NbHf$_2$C$_3$ (P$\bar{3}$m1, trigonal) was studied in the bands' velocities (r2SCAN, with PBEsol's spin-orbit correction), where its Drude plasma frequency calculated with r2SCAN equals 4.78 eV.
MnRb$_3$O$_3$ (P2$_1$/c, monoclinic) was studied in r²SCAN (remark: without scattering by spins), where its aa component of the lattice thermal conductivity tensor at room temperature (BTE with r2SCAN force constants) equals 1.00 W/(m·K), its κ$_L$ along b at room temperature (r2SCAN, phonon BTE) equals 0.84 W/(m·K), its c-axis lattice thermal conductivity at room temperature from the Boltzmann transport equation with r2SCAN equals 1.20 W/(m·K), its isotopically pure average lattice thermal conductivity at room temperature (r2SCAN, BTE) equals 1.03 W/(m·K) and its lattice thermal conductivity along the most conductive direction at room temperature (BTE, r2SCAN) equals 1.32 W/(m·K).
MnTeO$_3$ (Pnma, orthorhombic) (temperature: 300, mass of: Te, mass: 79.0) was studied in Boltzmann equation in r2SCAN+U, with Te's mass set to 79 (remark: without scattering by spins), where its orientation-averaged phonon thermal conductivity at room temperature from the Boltzmann transport equation using r²SCAN+U and a modified mass for one element equals 2.52 W/(m·K), its lattice thermal conductivity along the most conductive direction at room temperature from the Boltzmann transport equation (r2SCAN+U, atomic mass of one element changed) equals 2.83 W/(m·K), its smallest principal value of the lattice thermal conductivity tensor at room temperature from the Boltzmann transport equation with r²SCAN+U and a modified mass for one element equals 2.29 W/(m·K), its ratio of κ$_{ph}$ in the most conductive direction to that in the least conductive at room temperature with one element assigned a different mass (BTE, r2SCAN with Hubbard U) equals 1.23, its isotopically pure κ$_{lat}$ at room temperature (orientational average, phonon BTE, r²SCAN+U, mass substitution on one element) equals 2.53 W/(m·K) and its κ$_L$ along a at room temperature (r2SCAN+U BTE, one element's mass changed) equals 2.44 W/(m·K).
double perovskite MoNiBa$_2$O$_6$ (temperature: 300, mass of: Ba, mass: 87.6) was studied in Boltzmann equation in the hybrid HSE06, with Ba's mass set to 87.6 (remark: without scattering by spins), where its κ$_L$ along b at room temperature (BTE, HSE06, one element's mass modified) equals 6.78 W/(m·K) and its κ$_{lat}$,c (300 K, BTE, HSE06, mass substitution on one element) equals 6.78 W/(m·K).
Cu2GaAlSe2S2 (C2) was studied in r²SCAN, where its aa component of the lattice thermal conductivity tensor at room temperature (BTE with r2SCAN force constants) equals 6.11 W/(m·K), its κ$_L$ along b at room temperature (r2SCAN, phonon BTE) equals 6.30 W/(m·K), its c-axis lattice thermal conductivity at room temperature from the Boltzmann transport equation with r2SCAN equals 6.73 W/(m·K), its phonon MFP at 50% of cumulative κ$_L$ at room temperature from the Boltzmann transport equation with r2SCAN equals 163.7 nm, its isotopically pure average lattice thermal conductivity at room temperature (r2SCAN, BTE) equals 6.44 W/(m·K) and its fractional four-phonon contribution to the inverse lifetime of heat-carrying phonons at room temperature from Boltzmann transport theory at the r2SCAN level equals 12.8 %.
Within r2SCAN+rVV10, InPrSr$_2$Se$_5$ (Cmc2$_1$, orthorhombic) is found to have a formation enthalpy of -1.9 eV atom⁻¹.
Within r²SCAN, rhombohedral AuCrS2 (R-3m, no. 166) is found to have a TDDFT absorption depth at 30.4 nm of 26.5 nm, a TDDFT absorption depth at 58.4 nm of 9.9 nm, a R(30.4 nm) from TDDFT of 0.43 % and a R(58.4 nm) from TDDFT of 12.8 %.
Within r2SCAN+rVV10, the (11$\bar{2}$2) MoNb$_4$Ba$_7$O$_{20}$ surface (P3m1, trigonal) is found to have a surface energy of 1.0 J m-2.
Within HSEsol, Zn$_2$CdMg$_2$Se$_5$ (Imm2, orthorhombic) is found to have an electronic dielectric constant of 5.31, a frequency of the lowest Γ-point optical mode of 47 1/cm and an ω$_{max}$(Γ) with LO–TO splitting of 327 1/cm.
CaGeTe$_2$ (Pm, monoclinic) was studied in r2SCAN+rVV10, quasi-harmonic to first order, where its r2SCAN thermal pressure coefficient at room temperature equals 1.23 MPa/K and its mode-averaged Grüneisen parameter at room temperature calculated with the r²SCAN functional equals 0.94.
SmCs$_2$F$_5$ (Pnma, orthorhombic) was studied in HSE (remark: 4f levels left out), where its theoretical E$_{gap}$ equals 8.7 eV.
Within GGA-PBEsol, Cd$_2$La (P6/mmm, hexagonal) is found to have a formation enthalpy of -0.4 eV atom⁻¹.
wurtsalt ZrZnN$_2$ (P3m1, trigonal) was studied in HSE, where its theoretical direct band gap equals 3.94 eV and its theoretical electronic band gap E$_g$ with SOC included equals 3.19 eV.
Within r²SCAN, the (211) surface of B2 ScCd (Pm-3m) is found to have a work function Φ of 3.6 eV.
Within r²SCAN, LaYMg6 (R-3m) is found to have a theoretical E$_{gap}$ of 0.0 eV.
Within r²SCAN, the (001) Sn$_3$NiSr surface (I4mm, tetragonal) (spin-unpolarized) is found to have a surface energy of 0.8 J m-2.